Simulation summary

Task: estimate the GGA-PBEsol result for Rh2IrZnAl2 [#164].
Answer: bulk resistivity at room temperature 3 μΩ cm

Task: estimate the r²SCAN result for ScTaC2 [#166].
Answer: bulk resistivity at room temperature 18 μΩ cm

Task: estimate the r²SCAN result for ThOs2Si2 [#139].
Answer: bulk resistivity at room temperature 23 μΩ cm

Task: estimate the r²SCAN result for RbAlSn [#129].
Answer: bulk resistivity at room temperature 65 μΩ cm